DFT results

Compound	Symmetry	lab value	Method	Result
ordered CdSe0.25S0.75	R3m, rhombohedral	-	Boltzmann equation in the hybrid HSE06	wave-like tunneling fraction of κL at 300 K from the Boltzmann transport equation with HSE06 2.00 %; ratio of largest to smallest principal lattice thermal conductivity at 300 K from the phonon Boltzmann equation at the HSE06 level 1.09; phonon thermal conductivity κph in the direction where it is lowest, from the Boltzmann equation with HSE06 at 300 K 9.33 W m⁻¹ K⁻¹; mean fractional phonon linewidth ⟨Γ/ω⟩ at T = 300 K from HSE06 1.5 %; average lattice thermal conductivity at 300 K from the Boltzmann transport equation (HSE06) 9.90 W m⁻¹ K⁻¹
As1 Cu1 Ge1 Te1	R3m, rhombohedral	-	Boltzmann equation in the hybrid HSE06	wave-like tunneling fraction of κL at 300 K from the Boltzmann transport equation with HSE06 0.41 %; HSE06-BTE average phonon linewidth normalized by frequency at 300 K 0.92 %
Ca3TaN3	Cmcm	-	Boltzmann equation in the hybrid HSE06	wave-like tunneling fraction of κL at 300 K from the Boltzmann transport equation with HSE06 5.02 %; ratio of largest to smallest principal lattice thermal conductivity at 300 K from the phonon Boltzmann equation at the HSE06 level 1.39; phonon thermal conductivity κph in the direction where it is lowest, from the Boltzmann equation with HSE06 at 300 K 4.57 W m⁻¹ K⁻¹; HSE06-BTE average phonon linewidth normalized by frequency at 300 K 2.06 %; orientation-averaged phonon thermal conductivity at 300 K calculated with the HSE06 hybrid functional 5.45 W m⁻¹ K⁻¹
Ba2 Cu2 S5 Th1	C2/m, monoclinic	-	Boltzmann equation in the hybrid HSE06	wave-like tunneling fraction of κL at 300 K from the Boltzmann transport equation with HSE06 9.62 %; ratio of largest to smallest principal lattice thermal conductivity at 300 K from the phonon Boltzmann equation at the HSE06 level 1.68; phonon thermal conductivity κph in the direction where it is lowest, from the Boltzmann equation with HSE06 at 300 K 1.21 W m⁻¹ K⁻¹; HSE06-BTE average phonon linewidth normalized by frequency at 300 K 4.36 %; average lattice thermal conductivity at 300 K from the Boltzmann transport equation (HSE06) 1.53 W m⁻¹ K⁻¹; HSE06 mean lattice thermal conductivity κ_lat at 300 K including boundary scattering in 50 nm grains 1.1 W m⁻¹ K⁻¹
CuPt-ordered GaAlAs2	R3m	Al0.5Ga0.5As (alloy, F-43m): thermal conductivity 11 W/(m K) (alloy)	Boltzmann equation in the hybrid HSE06	wave-like tunneling fraction of κL at 300 K from the Boltzmann transport equation with HSE06 0.18 %; ratio of largest to smallest principal lattice thermal conductivity at 300 K from the phonon Boltzmann equation at the HSE06 level 1.18; phonon thermal conductivity κph in the direction where it is lowest, from the Boltzmann equation with HSE06 at 300 K 39.24 W m⁻¹ K⁻¹; HSE06-BTE average phonon linewidth normalized by frequency at 300 K 0.32 %; orientation-averaged phonon thermal conductivity at 300 K calculated with the HSE06 hybrid functional 44.04 W m⁻¹ K⁻¹
magnesium antimonate	P42/mnm, tetragonal	-	Boltzmann equation in the hybrid HSE06	wave-like tunneling fraction of κL at 300 K from the Boltzmann transport equation with HSE06 0.98 %; ratio of largest to smallest principal lattice thermal conductivity at 300 K from the phonon Boltzmann equation at the HSE06 level 1.19; κL along the lowest-κL direction (HSE06, 300 K) 26.97 W m⁻¹ K⁻¹; HSE06-BTE average phonon linewidth normalized by frequency at 300 K 0.74 %; average lattice thermal conductivity at 300 K from the Boltzmann transport equation (HSE06) 28.67 W m⁻¹ K⁻¹
Cu1 In1 S1 Te1	I212121, orthorhombic	-	Boltzmann equation in the hybrid HSE06	wave-like tunneling fraction of κL at 300 K from the Boltzmann transport equation with HSE06 2.08 %; ratio of largest to smallest principal lattice thermal conductivity at 300 K from the phonon Boltzmann equation at the HSE06 level 1.17; phonon thermal conductivity κph in the direction where it is lowest, from the Boltzmann equation with HSE06 at 300 K 4.22 W m⁻¹ K⁻¹; mean fractional phonon linewidth ⟨Γ/ω⟩ at T = 300 K from HSE06 3.0 %; average lattice thermal conductivity at 300 K from the Boltzmann transport equation (HSE06) 4.57 W m⁻¹ K⁻¹
Ba1 Ca2 O12 Y6	P-6, hexagonal	-	Boltzmann equation in the hybrid HSE06	wave-like tunneling fraction of κL at 300 K from the Boltzmann transport equation with HSE06 20.00 %; ratio of largest to smallest principal lattice thermal conductivity at 300 K from the phonon Boltzmann equation at the HSE06 level 2.48; phonon thermal conductivity κph in the direction where it is lowest, from the Boltzmann equation with HSE06 at 300 K 2.02 W m⁻¹ K⁻¹; HSE06-BTE average phonon linewidth normalized by frequency at 300 K 3.66 %; orientation-averaged phonon thermal conductivity at 300 K calculated with the HSE06 hybrid functional 3.02 W m⁻¹ K⁻¹
B2 Ba1 Hf1 O6	R-3c, rhombohedral	-	Boltzmann equation in the hybrid HSE06	wave-like tunneling fraction of κL at 300 K from the Boltzmann transport equation with HSE06 13.20 %; mean fractional phonon linewidth ⟨Γ/ω⟩ at T = 300 K from HSE06 3.2 %
Al4 Ga2 O9	P-3c1, trigonal	-	Boltzmann equation in the hybrid HSE06	wave-like tunneling fraction of κL at 300 K from the Boltzmann transport equation with HSE06 5.29 %; ratio of largest to smallest principal lattice thermal conductivity at 300 K from the phonon Boltzmann equation at the HSE06 level 1.20; κL along the lowest-κL direction (HSE06, 300 K) 14.3 W m⁻¹ K⁻¹; HSE06-BTE average phonon linewidth normalized by frequency at 300 K 1.14 %; average lattice thermal conductivity at 300 K from the Boltzmann transport equation (HSE06) 15.26 W m⁻¹ K⁻¹
Cu1 In1 Mg2 S4	I-42m, tetragonal	-	Boltzmann equation in the hybrid HSE06	wave-like tunneling fraction of κL at 300 K from the Boltzmann transport equation with HSE06 2.68 %; ratio of largest to smallest principal lattice thermal conductivity at 300 K from the phonon Boltzmann equation at the HSE06 level 1.23; phonon thermal conductivity κph in the direction where it is lowest, from the Boltzmann equation with HSE06 at 300 K 6.57 W m⁻¹ K⁻¹; HSE06-BTE average phonon linewidth normalized by frequency at 300 K 2.49 %; orientation-averaged phonon thermal conductivity at 300 K calculated with the HSE06 hybrid functional 7.59 W m⁻¹ K⁻¹
Ga1 Sc2 Te1	Cmcm, orthorhombic	-	Boltzmann equation in the hybrid HSE06	wave-like tunneling fraction of κL at 300 K from the Boltzmann transport equation with HSE06 1.83 %; mean fractional phonon linewidth ⟨Γ/ω⟩ at T = 300 K from HSE06 1.0 %